Computed values

WFeMn2O6 [No. 1]; r²SCAN+U; EFG tensor eigenvalue V_zz for Fe: 16.0 ×10²¹ V/m²; EFG asymmetry parameter η at the Fe site: 0.15; EFG tensor eigenvalue V_zz for W: 9.27 ×10²¹ V/m²; EFG asymmetry parameter η at the W site: 0.51
In3Zn3Sc2 [No. 187]; r2SCAN; EFG tensor eigenvalue V_zz for Zn: 3.31 ×10²¹ V/m²; EFG asymmetry parameter η at the Zn site: 0.35; Zn quadrupolar coupling constant C_Q (absolute value): 9.77 MHz; highest nuclear quadrupole resonance frequency of zinc: 2.87 MHz; EFG tensor eigenvalue V_zz for In: 8.56 ×10²¹ V/m²; EFG asymmetry parameter η at the In site: 0.35
Li2K3F6 [No. 69]; r2SCAN; EFG tensor eigenvalue V_zz for Li: 0.02 ×10²¹ V/m²
CuPt3Rh [No. 11]; r2SCAN; EFG tensor eigenvalue V_zz for Rh: 1.39 ×10²¹ V/m²; EFG asymmetry parameter η at the Rh site: 0.94; EFG tensor eigenvalue V_zz for Cu: 0.79 ×10²¹ V/m²; EFG asymmetry parameter η at the Cu site: 0.59; Cu quadrupolar coupling constant C_Q (absolute value): 4.20 MHz; highest nuclear quadrupole resonance frequency of copper: 2.22 MHz
C14H9ClN2O2 [No. 4]; r²SCAN+rVV10; EFG tensor eigenvalue V_zz for Cl: 34.9 ×10²¹ V/m²; EFG asymmetry parameter η at the Cl site: 0.13; Cl quadrupolar coupling constant C_Q (absolute value): 68.9 MHz; highest nuclear quadrupole resonance frequency of chlorine: 34.5 MHz
ordered Sn0.5Ge0.5Te [No. 166]; r²SCAN+rVV10; EFG tensor eigenvalue V_zz for Sn: -0.33 ×10²¹ V/m²; EFG asymmetry parameter η at the Sn site: 0.00; EFG tensor eigenvalue V_zz for Ge: 0.058 ×10²¹ V/m²; EFG asymmetry parameter η at the Ge site: 0.00; Ge quadrupolar coupling constant C_Q (absolute value): 0.275 MHz; highest nuclear quadrupole resonance frequency of germanium: 0.046 MHz
Zn4Ag3Rh [No. 123]; r2SCAN; EFG tensor eigenvalue V_zz for Rh: 2.57 ×10²¹ V/m²; EFG asymmetry parameter η at the Rh site: 0.00
GaAu2SrGe [No. 129]; r2SCAN; EFG tensor eigenvalue V_zz for Sr: 1.42 ×10²¹ V/m²; EFG asymmetry parameter η at the Sr site: 0.00; Sr quadrupolar coupling constant C_Q (absolute value): 10.5 MHz; highest nuclear quadrupole resonance frequency of strontium: 1.75 MHz; EFG tensor eigenvalue V_zz for Ga: -2.11 ×10²¹ V/m²; EFG asymmetry parameter η at the Ga site: 0.00
Al3TaTi2 [No. 65]; r2SCAN; EFG tensor eigenvalue V_zz for Ti: 3.09 ×10²¹ V/m²; EFG asymmetry parameter η at the Ti site: 0.01; Ti quadrupolar coupling constant C_Q (absolute value): 18.5 MHz; highest nuclear quadrupole resonance frequency of titanium: 3.96 MHz; EFG tensor eigenvalue V_zz for Ta: 12.1 ×10²¹ V/m²; EFG asymmetry parameter η at the Ta site: 0.07
Bi2CrTi8 [No. 71]; r2SCAN; EFG tensor eigenvalue V_zz for Cr: 4.83 ×10²¹ V/m²; EFG asymmetry parameter η at the Cr site: 0.72; Cr quadrupolar coupling constant C_Q (absolute value): 17.5 MHz; highest nuclear quadrupole resonance frequency of chromium: 9.48 MHz; EFG tensor eigenvalue V_zz for Bi: 10.3 ×10²¹ V/m²; EFG asymmetry parameter η at the Bi site: 0.86
GaInCu2Pd2Ti2 [No. 115]; r2SCAN; EFG tensor eigenvalue V_zz for Pd: 2.23 ×10²¹ V/m²; EFG asymmetry parameter η at the Pd site: 0.65; Pd quadrupolar coupling constant C_Q (absolute value): 35.6 MHz; highest nuclear quadrupole resonance frequency of palladium: 9.98 MHz; EFG tensor eigenvalue V_zz for Cu: -0.66 ×10²¹ V/m²; EFG asymmetry parameter η at the Cu site: 0.80
RhRuSrGe2 [No. 119]; r2SCAN; EFG tensor eigenvalue V_zz for Sr: -7.06 ×10²¹ V/m²; EFG asymmetry parameter η at the Sr site: 0.00; Sr quadrupolar coupling constant C_Q (absolute value): 52.0 MHz; highest nuclear quadrupole resonance frequency of strontium: 8.67 MHz; EFG tensor eigenvalue V_zz for Ru: 1.76 ×10²¹ V/m²; EFG asymmetry parameter η at the Ru site: 0.00
HfCoBN [P4/nmm]; r2SCAN; EFG tensor eigenvalue V_zz for Hf: -27.5 ×10²¹ V/m²; EFG asymmetry parameter η at the Hf site: 0.00; Hf quadrupolar coupling constant C_Q (absolute value): 2240 MHz; highest nuclear quadrupole resonance frequency of hafnium: 480 MHz; EFG tensor eigenvalue V_zz for Co: 5.32 ×10²¹ V/m²; EFG asymmetry parameter η at the Co site: 0.01
Zn2Co3V [No. 65]; r2SCAN; EFG tensor eigenvalue V_zz for V: 1.46 ×10²¹ V/m²; EFG asymmetry parameter η at the V site: 0.14; V quadrupolar coupling constant C_Q (absolute value): 1.83 MHz; highest nuclear quadrupole resonance frequency of vanadium: 0.392 MHz
Fe4Zr2ScGe4 [No. 71]; r2SCAN; EFG tensor eigenvalue V_zz for Sc: -1.07 ×10²¹ V/m²; EFG asymmetry parameter η at the Sc site: 0.20; Sc quadrupolar coupling constant C_Q (absolute value): 5.70 MHz; highest nuclear quadrupole resonance frequency of scandium: 1.22 MHz; EFG tensor eigenvalue V_zz for Zr: -5.36 ×10²¹ V/m²; EFG asymmetry parameter η at the Zr site: 0.16
NbTe2I2 [No. 12]; r²SCAN+rVV10; EFG tensor eigenvalue V_zz for Nb: 8.16 ×10²¹ V/m²; EFG asymmetry parameter η at the Nb site: 0.26; Nb quadrupolar coupling constant C_Q (absolute value): 63.1 MHz; highest nuclear quadrupole resonance frequency of niobium: 10.5 MHz; EFG tensor eigenvalue V_zz for I: -39.4 ×10²¹ V/m²; EFG asymmetry parameter η at the I site: 0.88
ZrCaO3 [No. 55]; r2SCAN; EFG tensor eigenvalue V_zz for Zr: -3.68 ×10²¹ V/m²; EFG asymmetry parameter η at the Zr site: 0.35; Zr quadrupolar coupling constant C_Q (absolute value): 15.7 MHz; highest nuclear quadrupole resonance frequency of zirconium: 4.59 MHz
Co2BaSi2O7 [No. 15]; r²SCAN+U; EFG tensor eigenvalue V_zz for Ba: -10.9 ×10²¹ V/m²; EFG asymmetry parameter η at the Ba site: 0.85; Ba quadrupolar coupling constant C_Q (absolute value): 62.3 MHz; highest nuclear quadrupole resonance frequency of barium: 34.7 MHz
NiNp3O10 [P-1]; r²SCAN+U; EFG tensor eigenvalue V_zz for Ni: 5.66 ×10²¹ V/m²; EFG asymmetry parameter η at the Ni site: 0.31; Ni quadrupolar coupling constant C_Q (absolute value): 22.2 MHz; highest nuclear quadrupole resonance frequency of nickel: 11.3 MHz
InGdTe2 [No. 166]; r²SCAN+rVV10; EFG tensor eigenvalue V_zz for Gd: -0.77 ×10²¹ V/m²; EFG asymmetry parameter η at the Gd site: 0.15; Gd quadrupolar coupling constant C_Q (absolute value): 23.5 MHz; highest nuclear quadrupole resonance frequency of gadolinium: 11.8 MHz; EFG tensor eigenvalue V_zz for In: -0.84 ×10²¹ V/m²; EFG asymmetry parameter η at the In site: 0.01
In2AuPt2 [No. 71]; r2SCAN; EFG tensor eigenvalue V_zz for In: 4.88 ×10²¹ V/m²; EFG asymmetry parameter η at the In site: 0.65; In quadrupolar coupling constant C_Q (absolute value): 91.0 MHz; highest nuclear quadrupole resonance frequency of indium: 14.6 MHz
IrHf6Se2 [No. 189]; r2SCAN; EFG tensor eigenvalue V_zz for Se: -6.31 ×10²¹ V/m²; EFG asymmetry parameter η at the Se site: 0.00
AlGaAg [No. 156]; r2SCAN; EFG tensor eigenvalue V_zz for Al: -1.31 ×10²¹ V/m²; EFG asymmetry parameter η at the Al site: 0.00; Al quadrupolar coupling constant C_Q (absolute value): 4.63 MHz; highest nuclear quadrupole resonance frequency of aluminum: 1.39 MHz
CdCeRbS3 [No. 63]; r²SCAN+rVV10; EFG tensor eigenvalue V_zz for Rb: -0.80 ×10²¹ V/m²; EFG asymmetry parameter η at the Rb site: 0.46; Rb quadrupolar coupling constant C_Q (absolute value): 2.59 MHz; highest nuclear quadrupole resonance frequency of rubidium: 1.34 MHz; EFG tensor eigenvalue V_zz for Cd: -8.68 ×10²¹ V/m²; EFG asymmetry parameter η at the Cd site: 0.07
La3Cu2Zn2As4 [P-3m1]; r2SCAN; EFG tensor eigenvalue V_zz for Cu: 2.29 ×10²¹ V/m²; EFG asymmetry parameter η at the Cu site: 0.00; Cu quadrupolar coupling constant C_Q (absolute value): 12.2 MHz; highest nuclear quadrupole resonance frequency of copper: 6.09 MHz; EFG tensor eigenvalue V_zz for Zn: 0.75 ×10²¹ V/m²; EFG asymmetry parameter η at the Zn site: 0.00
Pd3Sr2 [No. 64]; r2SCAN; EFG tensor eigenvalue V_zz for Sr: -3.33 ×10²¹ V/m²; EFG asymmetry parameter η at the Sr site: 0.59; Sr quadrupolar coupling constant C_Q (absolute value): 24.5 MHz; highest nuclear quadrupole resonance frequency of strontium: 3.97 MHz
CoFeMgP2 [No. 119]; r2SCAN; EFG tensor eigenvalue V_zz for Mg: -0.65 ×10²¹ V/m²; EFG asymmetry parameter η at the Mg site: 0.00; Mg quadrupolar coupling constant C_Q (absolute value): 3.11 MHz; highest nuclear quadrupole resonance frequency of magnesium: 0.934 MHz; EFG tensor eigenvalue V_zz for Fe: -3.16 ×10²¹ V/m²; EFG asymmetry parameter η at the Fe site: 0.00
InPt2Dy [No. 194]; r2SCAN; EFG tensor eigenvalue V_zz for In: 16.0 ×10²¹ V/m²; EFG asymmetry parameter η at the In site: 0.00; In quadrupolar coupling constant C_Q (absolute value): 299 MHz; highest nuclear quadrupole resonance frequency of indium: 49.9 MHz
MnNaCsS3 [No. 63]; r²SCAN+rVV10; EFG tensor eigenvalue V_zz for Cs: 10.3 ×10²¹ V/m²; EFG asymmetry parameter η at the Cs site: 0.12; Cs quadrupolar coupling constant C_Q (absolute value): 0.850 MHz; highest nuclear quadrupole resonance frequency of cesium: 0.182 MHz; EFG tensor eigenvalue V_zz for Na: -0.47 ×10²¹ V/m²; EFG asymmetry parameter η at the Na site: 0.53
IrTi3Se6 [No. 148]; r2SCAN; EFG tensor eigenvalue V_zz for Se: 16.0 ×10²¹ V/m²; EFG asymmetry parameter η at the Se site: 0.19
Al4Au2Sc [No. 62]; r2SCAN; EFG tensor eigenvalue V_zz for Sc: 2.55 ×10²¹ V/m²; EFG asymmetry parameter η at the Sc site: 0.14; Sc quadrupolar coupling constant C_Q (absolute value): 13.6 MHz; highest nuclear quadrupole resonance frequency of scandium: 2.90 MHz
ScLaF6 [No. 225]; r2SCAN; EFG tensor eigenvalue V_zz for La: 0.00 ×10²¹ V/m²; EFG tensor eigenvalue V_zz for Sc: 0.00 ×10²¹ V/m²; EFG tensor eigenvalue V_zz for F: 4.00 ×10²¹ V/m²; EFG asymmetry parameter η at the F site: 0.00